Simulation summary

Within HSE06, MgMnNi4Au2N2 (space group I4/mmm, #139) (remark: not the ground state; doubtful) is found to have a bulk modulus of 153 GPa.
digallium pentatelluride (Ga2Te5) (space group Cmc2_1, #36) was studied in rVV10, where its bulk modulus equals 22 GPa.
Within PBEsol, NbTi2Ru3 (space group P4/mmm, #123) is found to have a bulk modulus of 242 GPa.
Within HSE06, Mn5Fe (space group P-62m, #189) is found to have a bulk modulus of 343 GPa.
Within MACE-MPA-0 (machine-learned potential), Mo3Ag (space group Pm-3n, #223) is found to have a bulk modulus of 270 GPa.
Within PBEsol, SrMgZn (space group P4/nmm, #129) is found to have a bulk modulus of 31 GPa.
Within HISS, ZnSnBi2 (space group I-42d) is found to have a bulk modulus of 43 GPa.
Within PBEsol, CdSnAsSb (space group R3m, #160) is found to have a bulk modulus of 45 GPa.
Within PBEsol, V5Au (space group Cmmm) is found to have a bulk modulus of 203 GPa.
Within PBEsol, zinc silicon nitride (ZnSiN2) (space group R3m, #160) is found to have a bulk modulus of 185 GPa.
Within MACE-MPA-0 (machine-learned potential), HfV3N4 (space group Pmm2, #25) is found to have a bulk modulus of 258 GPa.
Within rVV10, Zr6SeS3 (space group Amm2, #38) is found to have a bulk modulus of 82 GPa.
Within PBEsol, YAlF6 (space group Fm-3m, #225) is found to have a bulk modulus of 97 GPa.
BaMnRhP2 (space group I-4m2, #119) was studied in HSE06, where its bulk modulus equals 91 GPa.
Within PBEsol, lithium aluminum ditelluride (LiAlTe2) (space group P-3m1, #164) is found to have a bulk modulus of 41 GPa.
Na2In2SiGe3O12 (space group P1, #1) was studied in PBEsol, where its bulk modulus equals 85 GPa.